Computed values

r²SCAN run on PdPb2 intermetallic [I4/mcm, #140], r2SCAN structure finished: Sharvin conductance per unit area through the (001) plane = 0.573 ×10¹⁵ S/m², Sharvin conductance per unit area through the (100) plane = 0.627 ×10¹⁵ S/m², Sharvin conductance per unit area through the (110) plane = 0.619 ×10¹⁵ S/m², Sharvin conductance per unit area through the (101) plane = 0.606 ×10¹⁵ S/m², Sharvin conductance per unit area through the (111) plane = 0.605 ×10¹⁵ S/m²
r2SCAN+SOC run on lanthanum palladium silicide LaPd2Si2 [I4/mmm, #139] (remark: not checked against measurements) finished: Sharvin conductance per unit area through the (001) plane = 0.726 ×10¹⁵ S/m², Sharvin conductance per unit area through the (100) plane = 0.519 ×10¹⁵ S/m², Sharvin conductance per unit area through the (110) plane = 0.511 ×10¹⁵ S/m², Sharvin conductance per unit area through the (101) plane = 0.579 ×10¹⁵ S/m², Sharvin conductance per unit area through the (111) plane = 0.542 ×10¹⁵ S/m², orientation-averaged ballistic conductance per unit area = 0.609 ×10¹⁵ S/m²
r²SCAN run on Li2PdAl [F-43m] (remark: not checked against measurements) finished: Sharvin conductance per unit area through the (001) plane = 0.936 ×10¹⁵ S/m², Sharvin conductance per unit area through the (110) plane = 0.887 ×10¹⁵ S/m², Sharvin conductance per unit area through the (111) plane = 0.906 ×10¹⁵ S/m², orientation-averaged ballistic conductance per unit area = 0.909 ×10¹⁵ S/m²
r2SCAN+SOC run on Pt3In7 intermetallic [Im-3m, #229], r2SCAN structure finished: Sharvin conductance per unit area through the (001) plane = 0.356 ×10¹⁵ S/m², Sharvin conductance per unit area through the (110) plane = 0.336 ×10¹⁵ S/m², Sharvin conductance per unit area through the (111) plane = 0.338 ×10¹⁵ S/m²
GGA-PBEsol run on Pt2ZrIn intermetallic [Fm-3m, #225], r2SCAN structure (remark: the lattice has imaginary phonons at 295 K in one or more functionals) finished: Sharvin conductance per unit area through the (001) plane = 0.684 ×10¹⁵ S/m², Sharvin conductance per unit area through the (110) plane = 0.745 ×10¹⁵ S/m², Sharvin conductance per unit area through the (111) plane = 0.800 ×10¹⁵ S/m²
LAK run on CaGa4 intermetallic [I4/mmm, #139], r2SCAN structure finished: Sharvin conductance per unit area through the (001) plane = 0.195 ×10¹⁵ S/m², Sharvin conductance per unit area through the (100) plane = 0.429 ×10¹⁵ S/m², Sharvin conductance per unit area through the (110) plane = 0.406 ×10¹⁵ S/m², Sharvin conductance per unit area through the (101) plane = 0.402 ×10¹⁵ S/m², Sharvin conductance per unit area through the (111) plane = 0.394 ×10¹⁵ S/m²
GGA-PBEsol run on barium palladium arsenide BaPdAs [P-6m2, #187], r2SCAN structure (remark: without dispersion, so weakly bound layers or chains may lie too far apart) finished: Sharvin conductance per unit area through the (0001) plane = 0.139 ×10¹⁵ S/m², Sharvin conductance per unit area through the (10-10) plane = 0.514 ×10¹⁵ S/m², Sharvin conductance per unit area through the (11-20) plane = 0.522 ×10¹⁵ S/m², Sharvin conductance per unit area through the (10-11) plane = 0.423 ×10¹⁵ S/m²
GGA-PBEsol run on L21 YPd2In, r2SCAN structure (remark: the lattice has imaginary phonons at 295 K in one or more functionals) finished: Sharvin conductance per unit area through the (001) plane = 0.670 ×10¹⁵ S/m², Sharvin conductance per unit area through the (110) plane = 0.717 ×10¹⁵ S/m², Sharvin conductance per unit area through the (111) plane = 0.756 ×10¹⁵ S/m²
RPBE run on ruthenium silicide Ru2Si [Pnma, #62] (remark: not checked against measurements) finished: Sharvin conductance per unit area through the (111) plane = 0.624 ×10¹⁵ S/m², orientation-averaged ballistic conductance per unit area = 0.595 ×10¹⁵ S/m²
GGA-PBEsol run on Zr3Al2 intermetallic [P4_2/mnm, #136], r2SCAN structure finished: Sharvin conductance per unit area through the (001) plane = 0.585 ×10¹⁵ S/m², Sharvin conductance per unit area through the (100) plane = 0.320 ×10¹⁵ S/m², Sharvin conductance per unit area through the (110) plane = 0.313 ×10¹⁵ S/m², Sharvin conductance per unit area through the (101) plane = 0.504 ×10¹⁵ S/m², Sharvin conductance per unit area through the (111) plane = 0.458 ×10¹⁵ S/m²
LAK run on Heusler Cu2ZrAl [Fm-3m], r2SCAN structure finished: Sharvin conductance per unit area through the (001) plane = 0.558 ×10¹⁵ S/m², Sharvin conductance per unit area through the (110) plane = 0.598 ×10¹⁵ S/m², Sharvin conductance per unit area through the (111) plane = 0.636 ×10¹⁵ S/m²
GGA-PBEsol run on hafnium indium carbide MAX phase, r2SCAN structure finished: Sharvin conductance per unit area through the (0001) plane = 0.150 ×10¹⁵ S/m², Sharvin conductance per unit area through the (10-10) plane = 0.438 ×10¹⁵ S/m², Sharvin conductance per unit area through the (11-20) plane = 0.415 ×10¹⁵ S/m², Sharvin conductance per unit area through the (10-11) plane = 0.434 ×10¹⁵ S/m²